Calculated properties

dried non-crystalline SiO2 with strained, surface-exposed Si and free OH at an areal density of 1.4 nm⁻², C atom (bonded to 3 H and Si; C-Si 1.87 Å; one of 5 alike) of intact adsorbed SiMe3(NHSiMe3), coverage = 0.69/nm2 | r2SCAN ΔSCF on r2SCAN+rVV10 geometries (remark: not checked against measurements; one small patch, and a learned potential made the glass; the surface is metastable, as it has a lower form) | core-level C 1s binding-energy shift (relative to C bonded to 3 H and Si in gaseous SiMe3(NHSiMe3)) 1.08 eV | initial-state part of the C 1s shift (relative to C bonded to 3 H and Si in gaseous SiMe3(NHSiMe3)) 1.65 eV | final-state (screening) part of the C 1s shift (relative to C bonded to 3 H and Si in gaseous SiMe3(NHSiMe3)) -0.57 eV
hydroxylated monoclinic HfO2 (-111) facet with 2.3 terminal OH and 2.3 μ-OH groups per nm², C atom (bonded to 2 H, C and S) of intact adsorbed BuSH, coverage = 0.76/nm2 | r2SCAN ΔSCF on r2SCAN+rVV10 geometries (remark: not checked against measurements) | core-level C 1s binding-energy shift (relative to C bonded to 2 H, C and S in gaseous BuSH) -0.77 eV | initial-state part of the C 1s shift (relative to C bonded to 2 H, C and S in gaseous BuSH) 0.49 eV | final-state (screening) part of the C 1s shift (relative to C bonded to 2 H, C and S in gaseous BuSH) -1.26 eV